When SiI2CH3(ads) → CH3(ads) + SiI2(ads) on HfSi(210) (Si termination, cell axes b < c < a) is calculated with harmonic transition-state theory on optB88-vdW//rev-vdW-DF2 (remark: the same calculation in rev-vdW-DF2 missed its lab check on barriers; only an estimate, as no saddle converged), the log10 of the forward rate constant in s⁻¹ at 200 °C is -6.7, the log10 of the forward rate constant in s⁻¹ at 300 °C is -3.2, the log10 of the forward rate constant in s⁻¹ at 400 °C is -0.7 and the log₁₀(k_−1/s⁻¹), reverse step, per site with θ = 1 for each reacting adsorbate, T = 300 °C is 3.4.
When the reaction CH2CHCHCH* → CHCHCHCH* + H* on Hf/N-terminated HfN(100) is calculated with harmonic transition-state theory on optB88-vdW//rev-vdW-DF2 (remark: the same calculation in rev-vdW-DF2 missed its lab check on barriers), the log10 of the forward rate constant in s⁻¹ at 200 °C is 3.1, the log10 of the forward rate constant in s⁻¹ at 300 °C is 4.8, the log10 of the forward rate constant in s⁻¹ at 400 °C is 6.0 and the log₁₀(k_−1/s⁻¹), reverse step, per site with θ = 1 for each reacting adsorbate, T = 300 °C is 5.0.